Simulation summary

Task: estimate the GGA-PBEsol result for AlAs in F-43m (on the lattice of AlP).
Answer: mean distance to the nearest neighbour 2.367 Å and mean distance from the As site to its 4 nearest neighbours 2.367 Å

Task: estimate the GGA-PBEsol result for In₂AlAs₃ in No. 44 (lattice fixed to that of In₂AlP₃).
Answer: mean distance to the nearest neighbour 2.427 Å and mean distance from the As site to its 4 nearest neighbours 2.486 Å

Task: estimate the GGA-PBEsol result for Sc₂GaN₃ in No. 139 (-4.5% uniaxial deformation along [001], cell otherwise fixed).
Answer: mean distance to the nearest neighbour 2.053 Å, shortest distance from Sc to its first shell of neighbours 2.057 Å and longest distance from Sc to its first shell of neighbours 2.207 Å

Q: What does r²SCAN give for B₂NAs in No. 115 (+3% uniaxial deformation along [110], cell otherwise fixed)?
A: The mean distance to the nearest neighbour is 1.804 Å, the shortest distance from As to its first shell of neighbours is 1.989 Å and the longest distance from As to its first shell of neighbours is 1.989 Å.

Task: estimate the GGA-PBEsol result for white tin (Sn) (-2.4% equibiaxial strain in (001), other strain components zero).
Answer: mean distance to the nearest neighbour 2.952 Å, shortest distance from Sn to its first shell of neighbours 2.952 Å and longest distance from Sn to its first shell of neighbours 3.162 Å

Q: What does GGA-PBEsol give for Au₂InSn in No. 187 (lattice fixed to that of Au₂AgSn) (remark: doubtful)?
A: The mean distance to the nearest neighbour is 2.767 Å.

Q: What does GGA-PBEsol give for scheelite-type NaO₄Re (lattice fixed to that of NaO₄I)?
A: The mean distance to the nearest neighbour is 1.874 Å.

Task: estimate the GGA-PBEsol result for BaV₂H₂ in No. 164 (remark: doubtful).
Answer: mean distance to the nearest neighbour 1.876 Å and mean distance from the V site to its first shell of neighbours 1.707 Å

Q: What does r²SCAN give for Ti₃CN₂ in No. 164 (lattice fixed to that of Hf₃CN₂)?
A: The mean distance to the nearest neighbour is 2.252 Å and the mean distance from the Ti site to its 6 nearest neighbours is 2.285 Å.

Q: What does GGA-PBEsol give for BaGe in No. 63 (lattice fixed to that of BaSi)?
A: The mean distance to the nearest neighbour is 2.942 Å and the mean distance from the Ge site to its 2 nearest neighbours is 2.552 Å.

Q: What does GGA-PBEsol give for Ti₂CGa in No. 194 (lattice fixed to that of Ti₂CSn)?
A: The mean distance to the nearest neighbour is 2.329 Å and the mean distance from the Ga site to its 12 nearest neighbours is 3.027 Å.

Q: What does GGA-PBEsol give for CuIr in No. 164 (lattice fixed to that of RuIr)?
A: The mean distance to the nearest neighbour is 2.636 Å and the mean distance from the Cu site to its 12 nearest neighbours is 2.673 Å.